Simulation summary

Calculations on a (110) slab of zinc-blende SiGe (H-passivated thin film, t = 7.8 Å) with DFT (PBEsol) yield a slab thickness between the outermost non-H nuclei of 5.840 Å and a minimum interatomic distance excluding H atoms of 2.390 Å.

Calculations on the (001) surface of α-Sn (Fd-3m) (5.0 Å film, hydrogen-capped) with DFT (PBE) yield a slab thickness between the outermost non-H nuclei of 3.192 Å and a minimum interatomic distance excluding H atoms of 2.837 Å.